Simulation summary

cubic CdNiMg$_{2}$ [No. 225], in the unit cell of Mg$_{2}$NiCu by DFT-PBEsol -> density of electronic states g(E) within roughly 0.2 eV on either side of the Fermi level 0.345 states/eV per atom, average v$_{F}$ 9.137 10⁵ m/s, C11 152.0 GPa, C12 129.3 GPa, C44 82.54 GPa, max. atomic spin moment m$_{s}$ 0.000 Bohr magnetons